Calculated properties

| Crystal | Symmetry | System | Theory | Remark | Result |
|---|---|---|---|---|---|
| Ag2 Cu1 O4 P1 | P1 | neutral O-site vacancy (VO), O-rich | r2SCAN | - | defect formation enthalpy ΔHf 3.11 eV |
| F7 Na3 Sn1 (121) surface | Imma | - | band alignment in G0W0 (on r2SCAN's bands) | about 0.3 eV more on a face of like energy | E_vac − E_VBM (G0W0, lowest-energy surface) 11.81 eV; electron affinity χ at the G_0W_0 level 1.44 eV |
| Sb1 Sc2 Te1 | R-3m | - | r2SCAN+rVV10 | - | ΔHf -1.25 eV atom⁻¹ |
| sinoite (Si2ON2) | - | interstitial H atom (H_i) | r2SCAN, against HSE06's band edges | - | donor depth below Ec 2.75 eV; distance of the deepest charge transition level from the closer band edge 2.75 eV; acceptor level position above Ev 3.86 eV; formation energy of H_i⁺ at the VBM -1.12 eV |
| Ga1 Pb2 Sb1 (101) surface | I-42d | - | r2SCAN+rVV10 | - | γ_surf 0.54 J m⁻² |
| Co3 Ga1 Zr2 (10-12) surface | P63/mmc | - | r2SCAN | - | work function 3.46 eV |
| Ca4 Sb2 Te1 (210) surface | Fd-3m | - | r2SCAN+rVV10 | - | γ_surf 0.65 J m⁻² |
| O7 Sc2 Ti2 | C2/m | - | HSE06 with spin-orbit coupling where it matters, at 300 K | - | hole density-of-states effective mass (HSE06) 4.83 m0 |
| anti-K2NiF4-type Ca4Bi2O | - | - | r2SCAN+rVV10 | - | mass density 5.41 g cm⁻³; energy relative to competing phases -65 meV atom⁻¹; cohesive energy per atom 4.16 eV atom⁻¹ |
| Cd1 Mg2 Se3 | Cmc21 | neutral Se-site vacancy (VSe) | r2SCAN+rVV10 | - | change in net magnetic moment per vacancy 0.00 Bohr magnetons |
| Ge1 O4 Ti1 | Cmmm | - | r2SCAN+rVV10 | - | mass density 5.19 g cm⁻³; energy relative to competing phases 12 meV atom⁻¹; cohesive energy per atom 6.00 eV atom⁻¹ |
| As2 Cs1 Ni2 | C2/m | - | r2SCAN | - | compression modulus 42 GPa |
| ZrGeTe4 | Cmc21 | temperature: 300 | r2SCAN+rVV10 | - | lattice contribution to the c-axis thermal conductivity at 300 K from Boltzmann transport theory at the r2SCAN level 2.69 W/(m·K) |
| triclinic NiV2O6 | - | - | r2SCAN+rVV10 | - | ΔHf -2.29 eV atom⁻¹ |
| Hf1 O1 Zr4 (20-1) surface | C2/c | - | r2SCAN | - | γ_surf 1.85 J m⁻² |
| Al2 O6 Sr3 | I4/mmm | - | r2SCAN+rVV10 | - | vertical energy gap from the conduction band edge to the next band up 1.77 eV; minimum splitting between the top two valence bands near the VBM 0.07 eV; mh* along the lightest direction 0.76 m0; energy separation between the VBM and the opposite-spin valence band edge 0.00 eV; vertical energy spacing from the valence band edge to the next band below 0.11 eV |